Cu at the coincidence interface of Ru(0001) with β-Si3N4(0001), most stable site, one solute atom per 1.58 nm², matched at 25:3 surface cells, rotated by 30°, Si3N4 strained by 2.6% and 2.6% | r2SCAN (remark: an idealized interface, with no sites tried inside the Si3N4) | shortest Cu-Ru distance from the solute: 2.59 Å | shortest Cu-Si distance from the solute: 2.91 Å | shortest Cu-N distance from the solute: 3.01 Å | Bader charge of the Cu solute: 0.13 e | Hirshfeld magnetic moment of the Cu solute: 0.00 μB | Voronoi volume of the Cu solute: 15.2 Å³
Cu_Al at the Σ3 (111)[1-10] STGB in CsCl-type RuAl, most stable site, one solute atom per 0.62 nm² | r2SCAN | shortest Cu-Ru distance from the solute: 2.64 Å | shortest Cu-Al distance from the solute: 3.12 Å | Bader charge of the Cu solute: 0.09 e | Hirshfeld magnetic moment of the Cu solute: 0.00 μB | Voronoi volume of the Cu solute: 15.7 Å³